Simulation summary

PBEsol ΔSCF on r²SCAN+rVV10 geometries predicts that a surface Hf atom (bonded to 5 O, and to 2 F of the adsorbate; 1.2 Å below the adsorbate-free surface's top heavy atom) beside reacted WF6 (split into F5OW (with O from the slab, on Hf) and F (on Hf)) on bare (001) surface of monoclinic HfO2 (adsorbate coverage of 0.95 per nm²) (remark: its lab check passed, but had no case like this; the surface is metastable, as it has a lower form; its calibration, in a metal, may not carry over; other products may be lower; less sure for a transition metal in a compound) has a Hf 4f7/2 core-electron binding energy (CEBE) from the adsorbate-free substrate's vacuum level on a scale anchored to one measured line of 22.23 eV.